Q: What does r²SCAN+U give for NiCoF6 in R-3 (element: Li)?
A: The mean binding energy of Li in the voids is 6.02 eV per atom, the mean voltage on filling with Li is 6.02 V, the swelling on filling with Li is 13.8 %, the Li atoms taken up per formula unit is 1 and the energy above rivals once filled with Li is 35 meV per atom.